Simulation summary

trigonal YGeTe₃ in P3̄1m by HSE06+D3(BJ) => computed band gap 0.88 eV